Calculated properties

bismuth oxysulphide (Bi2O2S) (space group I4/mmm); vdW-DF-cx; formation energy: -1.06 eV/atom